Computed values

compound, case, functional, remark, "minimum segregation energy over all sites, relative to a substitutional site in bulk Ir (negative if bound) [eV]"
F at the Σ3 symmetric tilt boundary with (112) boundary plane and [11̄0] tilt axis in fcc Ir, one impurity atom per 0.72 nm², RPBE, the same calculation in r2SCAN missed its lab check, -1.31